Simulation summary

At the r²SCAN level, the NiGe/ZnS(110) contact shows an interfacial energy per unit area (γ_int) of 1.38 J m⁻². At the r²SCAN+rVV10 level, Cu(001)/VN(110) shows a work of separation (WoS) of 2.85 J m⁻², an adhesion work (no more than twice the surface energy of the metal) of 2.85 J m⁻², a wetting angle θ of 65.9 ° and an interlayer distance at the interface of 1.87 Å. At the r²SCAN+rVV10 level, trigonal Ag2F(01-11) deposited on cubic CdSe(110) (remark: this method failed a lab check: work of separation) shows a work of interfacial separation of 0.891 J m⁻². At the r²SCAN+rVV10 with HSE06 band edges level, the trigonal BaMg2Bi2(0001)/rhombohedral Ga2O3(0001) heterointerface shows a valence band offset Ev(BaMg2Bi2) − Ev(Ga2O3) of 4.31 eV and a conduction band offset Ec(BaMg2Bi2) − Ec(Ga2O3) of 0.243 eV. At the r²SCAN+rVV10 level, Au(111)/KTaO3(110) (remark: this method failed a lab check: a work of adhesion's change between two substrates) shows a work of separation (WoS) of 0.540 J m⁻², an adhesion work (no more than twice the surface energy of the metal) of 0.544 J m⁻² and a wetting angle θ of 124 °. At the r²SCAN level, the Ba/BAs(001) contact shows an interfacial energy per unit area (γ_int) of -2.62 J m⁻². According to r²SCAN+rVV10, Pm-3m SrMg(100) on R-3m RbSmO2(10-14), fit 3 has a shortest film–substrate distance of 1.97 Å and an interfacial dipole shift of 2.45 eV. At the HSE06 + SOC level, In0.9375Ga0.0625As/GaSb on GaSb(110) shows a conduction band offset Ec(GaSb) − Ec(In0.9375Ga0.0625As) of 0.955 eV, a valence band offset Ev(In0.9375Ga0.0625As) − Ev(GaSb) of -0.575 eV, a calculated energy gap of In0.9375Ga0.0625As of 0.214 eV and a calculated energy gap of GaSb of 0.593 eV.